Task: estimate the r2SCAN+rVV10 result for tris(cyclopentadienyl)lanthanum adsorbed on a full inhibitor layer of aniline (bound by aniline + OH* → C6H6N* + H2O; 4.2 per nm²) on amorphous HfO2 with 6.7 OH per nm² (1.19 nm² cell) (remark: one patch of a glass that a learned potential made).
Answer: shortest distance from the molecule's La to an inhibitor's C 3.22 Å, height of the precursor's La above the undisturbed layer's top heavy atom 0.6 Å and net Bader charge of the adsorbed molecule -0.03 e